Q: What does r2SCAN on HSE06 geometries give for Ti replacing Hf (TiHf) in monoclinic hafnium(IV) oxide [#14] (charge +1, spin 1/2, about C1 symmetry, nucleus: O with 3 Hf at 2.05 to 2.12 Å, 2.73 Å from the atom with the most spin) (remark: in a test radical the isotropic part was over 25% off the all-electron value)?
A: The a$_{iso}$(¹⁷O) is -4.62 MHz and the ¹⁷O axial hyperfine parameter b with A∥ = a + 2b is -6.24 MHz.

Q: What does DFT-HSE06 give for the Sn-vacancy pair (SnSi–VO) in alpha-quartz silicon(IV) oxide [#154] (charge -1, spin 1/2, about C1 symmetry, nucleus: O with 2 Si at 1.61 to 1.62 Å, 3.35 Å from the atom with the most spin)?
A: The a$_{iso}$(¹⁷O) is -15.4 MHz, the ¹⁷O axial hyperfine parameter b with A∥ = a + 2b is -1.38 MHz, the electric quadrupole interaction constant eQV_zz/h of O-17 is -5.59 MHz, the quadrupolar asymmetry parameter η$_{Q}$ is 0.16, the atomic spin population (Voronoi partitioning) is 0.027 electrons and the spin-up minus spin-down s occupation in the atom's PAW sphere is 0.002 electrons.

Q: What does r2SCAN on HSE06 geometries give for a N interstitial defect (N$_{\mathrm{i}}$) in monoclinic InGaZnO$_{4}$ (indium gallium zinc oxide) [#10] (Ga and Zn ordered in rows, charge +1, spin 1, about Cs symmetry, nucleus: O with 1 Ga at 1.93 Å and 3 In at 2.19 to 2.23 Å, 2.66 Å from the atom with the most spin) (remark: this charge is never the stable one; in a test radical the isotropic part was over 25% off the all-electron value)?
A: The a$_{iso}$(¹⁷O) is -6.63 MHz and the ¹⁷O axial hyperfine parameter b with A∥ = a + 2b is 1.81 MHz.

Task: estimate the DFT-HSE06 result for Fe replacing Ga (FeGa) in beta-gallium sesquioxide (charge +1, spin 2, on the Ga site with 6 O at a mean 2.00 Å, about C1 symmetry, nucleus: O with 1 Fe at 1.87 Å and 2 Ga at 1.88 Å, 1.87 Å from the atom with the most spin) (remark: the ground state is unsure).
Answer: a$_{iso}$(¹⁷O) -7.49 MHz, ¹⁷O axial hyperfine parameter b with A∥ = a + 2b -2.60 MHz, electric quadrupole interaction constant eQV_zz/h of O-17 6.81 MHz, quadrupolar asymmetry parameter η$_{Q}$ 0.54, atomic spin population (Voronoi partitioning) 0.048 electrons and spin-up minus spin-down s occupation in the atom's PAW sphere 0.003 electrons

Task: estimate the PBEsol on HSE06 geometries result for Zn replacing Al (ZnAl) in corundum (aluminum(III) oxide) (charge 0, spin 1/2, about C1 symmetry, nucleus: O with 3 Al at 1.83 to 1.92 Å and 1 Zn at 1.94 Å, 2.71 Å from the atom with the most spin) (remark: not a gapped ground state in this method).
Answer: a$_{iso}$(¹⁷O) -6.16 MHz, ¹⁷O axial hyperfine parameter b with A∥ = a + 2b -10.9 MHz, electric quadrupole interaction constant eQV_zz/h of O-17 2.47 MHz and atomic spin population (Voronoi partitioning) 0.066 electrons

Q: What does r2SCAN on HSE06 geometries give for the Sn-vacancy pair (SnZn–VZn) in ZnO (zinc monoxide) (charge +2, spin 1, about Cs symmetry, nucleus: O with 4 Zn at 1.95 to 1.99 Å, 3.0 Å from the atom with the most spin, mean of 2 alike) (remark: in a test radical the isotropic part was over 25% off the all-electron value)?
A: The a$_{iso}$(¹⁷O) is -3.62 MHz and the ¹⁷O axial hyperfine parameter b with A∥ = a + 2b is -4.78 MHz.

Q: What does DFT-HSE06 give for Mg replacing Zr (MgZr) in monoclinic zirconium(IV) oxide [#14] (charge -1, spin 1/2, about C1 symmetry, nucleus: O with 2 Zr at 1.97 to 2.09 Å and 1 Mg at 2.02 Å, 2.81 Å from the atom with the most spin) (remark: this charge is never the stable one)?
A: The a$_{iso}$(¹⁷O) is -3.42 MHz, the ¹⁷O axial hyperfine parameter b with A∥ = a + 2b is -2.86 MHz, the electric quadrupole interaction constant eQV_zz/h of O-17 is 0.76 MHz, the quadrupolar asymmetry parameter η$_{Q}$ is 0.61, the atomic spin population (Voronoi partitioning) is 0.015 electrons and the spin-up minus spin-down s occupation in the atom's PAW sphere is 0.001 electrons.